- Zr3CaN4 (I4/mmm, tetragonal): r2SCAN+rVV10 energy of formation -1.90 eV/atom
- IrMgF6 (R-3, rhombohedral): hybrid DFT (HSE06) calculated band gap 2.11 eV